formula & space group & method & result & experimental value \\
\hline
NaRuBr$_{6}$ & P4$_{2}$/m & r²SCAN+rVV10 shifted to the HSE06 gap & static refractive index n(0) 2.98; ε$_{∞}$ 8.85; real part of the complex refractive index at 589 nm 1.46; long-wavelength refractive-index anisotropy 0.019; double refraction for 589 nm light 0.203; absorption threshold for vertical transitions at α = 1 μm⁻¹ 1.15 eV & - \\
MgOs$_{2}$O$_{6}$ & P4$_{2}$/mnm & r²SCAN shifted to the HSE06 gap & static refractive index n(0) 3.19; ε$_{∞}$ 10.2; real part of the complex refractive index at 589 nm 3.93; long-wavelength refractive-index anisotropy 0.203; double refraction for 589 nm light 1.111; absorption threshold for vertical transitions at α = 1 μm⁻¹ 1.62 eV & - \\
Zn$_{2}$MnTa$_{2}$O$_{8}$ & C2/c & r²SCAN+U shifted to the HSE06 gap & static refractive index n(0) 2.07; ε$_{∞}$ 4.29; real part of the complex refractive index at 589 nm 2.12; long-wavelength refractive-index anisotropy 0.032; double refraction for 589 nm light 0.035; Abbe no. 30 & - \\
Cs$_{2}$PuCl$_{6}$ & Fm-3m & r²SCAN+rVV10 shifted to the HSE06 gap & static refractive index n(0) 1.72; ε$_{∞}$ 2.95; real part of the complex refractive index at 589 nm 1.75; Abbe no. 35; absorption threshold for vertical transitions at α = 1 μm⁻¹ 3.50 eV; calculated blueshift of the absorption onset from the bandgap 0.35 eV & Cs2PuCl6 (P-3m1): refractive index 1.728 (at 589 nm, middle principal value) \\
jarlite-type Na$_{2}$Sr$_{7}$Al$_{6}$F$_{34}$ & - & r²SCAN shifted to the HSE06 gap & static refractive index n(0) 1.43; ε$_{∞}$ 2.04; real part of the complex refractive index at 589 nm 1.43; long-wavelength refractive-index anisotropy 0.007; double refraction for 589 nm light 0.008; Abbe no. 120 & - \\
K$_{2}$HfTeO$_{6}$ & Fm-3m & r²SCAN shifted to the HSE06 gap & static refractive index n(0) 1.89; ε$_{∞}$ 3.58; real part of the complex refractive index at 589 nm 1.92; Abbe no. 44; absorption threshold for vertical transitions at α = 1 μm⁻¹ 5.57 eV; calculated blueshift of the absorption onset from the bandgap 1.20 eV & - \\
PbPaCl6 & C2/m & r²SCAN+rVV10 shifted to the HSE06 gap & static refractive index n(0) 1.81; ε$_{∞}$ 3.27; real part of the complex refractive index at 589 nm 1.84; long-wavelength refractive-index anisotropy 0.085; double refraction for 589 nm light 0.093; Abbe no. 36 & - \\
Ag$_{2}$CdBr$_{2}$Cl$_{2}$ & Pmn2$_{1}$ & r²SCAN+rVV10 shifted to the HSE06 gap & static refractive index n(0) 1.93; ε$_{∞}$ 3.71; real part of the complex refractive index at 589 nm 1.98; long-wavelength refractive-index anisotropy 0.075; double refraction for 589 nm light 0.091; Abbe no. 19 & - \\
CsK$_{2}$VCl$_{6}$ & R3 & r²SCAN+U+rVV10 shifted to the HSE06 gap & static refractive index n(0) 1.62; ε$_{∞}$ 2.64; real part of the complex refractive index at 589 nm 1.65; long-wavelength refractive-index anisotropy 0.006; double refraction for 589 nm light 0.006; Abbe no. 32 & - \\
Rb$_{2}$SrCuCl$_{5}$ & Cmc2$_{1}$ & r²SCAN+rVV10 shifted to the HSE06 gap & static refractive index n(0) 1.66; ε$_{∞}$ 2.75; real part of the complex refractive index at 589 nm 1.68; long-wavelength refractive-index anisotropy 0.029; double refraction for 589 nm light 0.035; Abbe no. 42 & - \\
C7H16N2O4 & P21 & r²SCAN+rVV10 shifted to the HSE06 gap & static refractive index n(0) 1.59; ε$_{∞}$ 2.53; real part of the complex refractive index at 589 nm 1.60; long-wavelength refractive-index anisotropy 0.096; double refraction for 589 nm light 0.101; Abbe no. 59 & - \\
Ba1 Cl6 Na1 Tl1 & P312, No. 149 & r²SCAN+rVV10 shifted to the HSE06 gap & static refractive index n(0) 1.76; ε$_{∞}$ 3.11; real part of the complex refractive index at 589 nm 1.81; long-wavelength refractive-index anisotropy 0.005; double refraction for 589 nm light 0.006; Abbe no. 22 & - \\
K4U3Si4O17 & C2/m & r²SCAN+U shifted to the HSE06 gap & static refractive index n(0) 1.70; ε$_{∞}$ 2.90; real part of the complex refractive index at 589 nm 1.74; long-wavelength refractive-index anisotropy 0.131; double refraction for 589 nm light 0.183; absorption threshold for vertical transitions at α = 1 μm⁻¹ 2.87 eV & - \\
Cs$_{3}$Y$_{2}$PuSe$_{6}$ & C2/m & r²SCAN+rVV10 shifted to the HSE06 gap & static refractive index n(0) 2.15; ε$_{∞}$ 4.62; real part of the complex refractive index at 589 nm 2.23; long-wavelength refractive-index anisotropy 0.088; double refraction for 589 nm light 0.115; absorption threshold for vertical transitions at α = 1 μm⁻¹ 2.85 eV & - \\
Na$_{2}$AgTiF$_{8}$ & Cmmm & r²SCAN shifted to the HSE06 gap & static refractive index n(0) 1.57; ε$_{∞}$ 2.46; real part of the complex refractive index at 589 nm 1.62; long-wavelength refractive-index anisotropy 0.189; double refraction for 589 nm light 0.254; Abbe no. 9.0 & - \\
BiCuOTe & P4/nmm & r²SCAN shifted to the HSE06 gap & static refractive index n(0) 3.83; ε$_{∞}$ 14.7; real part of the complex refractive index at 589 nm 4.14; long-wavelength refractive-index anisotropy 0.147; double refraction for 589 nm light 0.163; absorption threshold for vertical transitions at α = 1 μm⁻¹ 0.90 eV & - \\
CuPCl & R-3m & r²SCAN+rVV10 shifted to the HSE06 gap & static refractive index n(0) 2.83; ε$_{∞}$ 8.03; real part of the complex refractive index at 589 nm 2.82; long-wavelength refractive-index anisotropy 0.204; double refraction for 589 nm light 0.543; absorption threshold for vertical transitions at α = 1 μm⁻¹ 1.45 eV & - \\
InGaTeO$_{6}$ & P-31c & r²SCAN shifted to the HSE06 gap & static refractive index n(0) 1.93; ε$_{∞}$ 3.71; real part of the complex refractive index at 589 nm 1.96; long-wavelength refractive-index anisotropy 0.049; double refraction for 589 nm light 0.047; Abbe no. 35 & - \\
CuSH & P2$_{1}$ & r²SCAN+rVV10 shifted to the HSE06 gap & static refractive index n(0) 2.33; ε$_{∞}$ 5.44; real part of the complex refractive index at 589 nm 2.46; long-wavelength refractive-index anisotropy 0.252; double refraction for 589 nm light 0.324; Abbe no. 13 & - \\
V2ScK2RbO8 & P-3m1 & r²SCAN shifted to the HSE06 gap & static refractive index n(0) 1.87; ε$_{∞}$ 3.50; real part of the complex refractive index at 589 nm 1.92; long-wavelength refractive-index anisotropy 0.059; double refraction for 589 nm light 0.062; Abbe no. 27 & - \\
Na$_{3}$TbEr$_{2}$Te$_{6}$ & C2/m & r²SCAN+rVV10 shifted to the HSE06 gap & static refractive index n(0) 2.61; ε$_{∞}$ 6.82; real part of the complex refractive index at 589 nm 2.93; long-wavelength refractive-index anisotropy 0.173; double refraction for 589 nm light 0.308; absorption threshold for vertical transitions at α = 1 μm⁻¹ 2.92 eV & - \\
NaFeInF$_{6}$ & P4$_{2}$nm & r²SCAN+U shifted to the HSE06 gap & static refractive index n(0) 1.48; ε$_{∞}$ 2.18; real part of the complex refractive index at 589 nm 1.49; long-wavelength refractive-index anisotropy 0.021; double refraction for 589 nm light 0.024; absorption threshold for vertical transitions at α = 1 μm⁻¹ 5.49 eV & - \\
PbTiWO6 & P-31c & r²SCAN shifted to the HSE06 gap & static refractive index n(0) 2.29; ε$_{∞}$ 5.26; real part of the complex refractive index at 589 nm 2.39; long-wavelength refractive-index anisotropy 0.035; double refraction for 589 nm light 0.031; Abbe no. 17 & - \\
AgCuAl$_{2}$Se$_{4}$ & I-42m & r²SCAN shifted to the HSE06 gap & static refractive index n(0) 2.49; ε$_{∞}$ 6.19; real part of the complex refractive index at 589 nm 2.67; long-wavelength refractive-index anisotropy 0.069; double refraction for 589 nm light 0.125; absorption threshold for vertical transitions at α = 1 μm⁻¹ 1.80 eV & - \\